Calculated properties

With rigid-ion Morse (force field), we obtain for Ba2TiSnO6 (space group P4/mmm, tetragonal) (uniaxially strained by +1.5% along [100]) a total energy per atom referenced to zero strain of 1.595 meV/atom and a uniaxial normal stress (compression negative) of 2.498 GPa.

Calculations on CdZrN2 (space group R-3m, rhombohedral) with HSE06@PBE yield a calculated lowest direct band-gap energy E_dir of 3.221 eV.

With DFT (PBEsol), we obtain for Hf3Ru3As2P (space group P-6, hexagonal) (-3% biaxial strain parallel to (11-20)) a DOS near EF (about ±0.2 eV) of 0.568 states/eV per atom and an average in-plane normal stress (+ tensile, − compressive) of -12.13 GPa.

With DFT (r2SCAN), we obtain for MgZr (space group P-6m2, hexagonal) an atomic volume of 22.2 A^3/atom.

Calculations on Pt2Ni2SiGe3 (space group Pm, monoclinic) with DFT (r2SCAN) yield a DOS near EF (about ±0.2 eV) of 0.338 states/eV per atom.

Calculations on a sheet of WS2 with DFT (r2SCAN) yield an electron work function of 5.87 eV.

With DFT (PBE), we obtain for a sheet of YInSe2Cl2 a hole conductivity effective mass (directional harmonic mean) of 0.948 m₀.

Calculations on fcc Pt with SCAN yield a DOS near EF (about ±0.2 eV) of 1.616 states/eV per atom and an average Fermi velocity of 4.514 10⁵ m/s.

With HSE06@PBE, we obtain for Pb2BiTaO6 (space group Amm2, orthorhombic) (+3% biaxial strain parallel to (100)) a calculated bandgap of 2.84 eV.

With GW (G0W0 from PBE), we obtain for AlTaO4 (space group P-4m2) (on the lattice of ScTaO4) a calculated lowest direct band-gap energy E_dir of 4.116 eV.

With DFT (PBEsol), we obtain for GaAlAsSb (space group Pmm2, orthorhombic) a theoretical density of 4.718 g/cm^3, a ⟨dNN⟩ of 2.526 Å, an a of 4.179 Å, a unit cell dimension b of 4.180 Å, a lattice parameter c of 5.911 Å and an average nearest-neighbor distance at the 4-coordinate As site of 2.498 Å.

With PET-OMat-S (machine-learned potential), we obtain for YAg3B (space group Pm-3m, cubic) an atomic volume of 18.0 A^3/atom.

Calculations on LaPd2Ge2 (space group I4/mmm, tetragonal) (-4.5% strain along the [001] axis, no transverse cell relaxation) with DFT (PBEsol) yield a DOS near EF (about ±0.2 eV) of 0.479 states/eV per atom, a total energy per atom referenced to zero strain of 23.34 meV/atom and a uniaxial normal stress (compression negative) of -9.090 GPa.

With DFT (PBE), we obtain for KBiHf2O6 (space group P4/mmm, tetragonal) an effective mass of electrons of 0.46 m₀.

Calculations on NbTi2VS8 (space group P2/m) with DFT (r2SCAN) (remark: doubtful) yield an atomic volume of 19.0 A^3/atom.

With MACE-MPA-0 (machine-learned potential), we obtain for chalcopyrite MgSiN2 an atomic volume of 10.8 A^3/atom.

With DFT (PBE), we obtain for KBiS2 (space group R-3m, rhombohedral) (P2/m ordering, 50% unlike pairs) (remark: doubtful: it includes the strain energy of another functional's geometry) a total-energy difference E − E(ordered R-3m) of -0.009 meV/atom.

Calculations on AlB4N4P (space group R3m, rhombohedral) (+1.5% biaxial strain parallel to (0001)) with DFT (PBE) yield an atomic volume of 8.2 A^3/atom.

With DFT (PBEsol), we obtain for Ga3Al5N8 (space group Cm, monoclinic) (-0.5% biaxial strain parallel to (001)) an a of 20.89 Å, a unit cell dimension b of 3.123 Å, a lattice parameter c of 5.445 Å, a theoretical density of 4.412 g/cm^3, a ⟨dNN⟩ of 1.897 Å and a d_min(Al–first shell) of 1.882 Å.

With DFT (r2SCAN), we obtain for TaW2Mo3C6 (space group P3m1, trigonal) (-0.75% biaxial strain parallel to (0001)) an a of 2.912 Å, a lattice parameter c of 17.09 Å, a theoretical density of 12.02 g/cm^3, a ⟨dNN⟩ of 2.188 Å, a d_min(Ta–first shell) of 2.259 Å and a longest Ta bond length in the first coordination shell of 2.260 Å.

When InGaO3 (β-Ga2O3 type, C2/m) is measured, the band gap is 3.3 eV (approximate). With PBE0@PBE, we obtain for hexagonal InGaO3 a calculated bandgap of 3.87 eV.

With vdW-DF, we obtain for CuF (space group I4/mmm, tetragonal) a magnetization M of 0.00 Bohr magnetons per atom.

With DFT (PBE), we obtain for YFe2B2 (space group I4/mmm, tetragonal) (-3% biaxial strain parallel to (100)) a DOS near EF (about ±0.2 eV) of 0.731 states/eV per atom, a DOS spin polarization near EF of -41.59 %, a largest local magnetic moment (spin contribution) of 0.703 μ_B, a total energy per atom referenced to zero strain of 19.62 meV/atom and an average in-plane normal stress (+ tensile, − compressive) of -8.788 GPa.

With LDA (VWN), we obtain for TaZr2W4Al (space group P4/mmm, tetragonal) (lattice parameters set to TaNb2W4Al values) a DOS near EF (about ±0.2 eV) of 0.997 states/eV per atom.